First-principles data

Within PBEsol on HSE06 geometries, a complex of a N dopant on an O site and an Al vacancy in theta-aluminium oxide (C2/m) (charge +3, spin 1/2, on the Al site with 4 O at a mean 1.77 Å and the O site with 3 Al at a mean 1.83 Å, about Cs symmetry, nucleus: Al with 6 O at 1.82 to 2.17 Å, 3.08 Å from the atom with the most spin) (remark: the isotropic part lacks core polarization) is found to have an isotropic component of the aluminum-27 hyperfine interaction of 6.46 MHz and a b(²⁷Al) = (A∥ − A_iso)/2 of 1.23 MHz. Within PBEsol on HSE06 geometries, Ca on Al's site next to Y on Al's site in wurtzite AlN (P63mc) (charge +1, spin 1, about Cs symmetry, nucleus: Al with 4 N at 1.85 to 1.95 Å, 1.95 Å from the atom with the most spin, mean of 2 alike) (remark: the isotropic part lacks core polarization) is found to have an isotropic component of the aluminum-27 hyperfine interaction of -7.45 MHz and a b(²⁷Al) = (A∥ − A_iso)/2 of 0.33 MHz.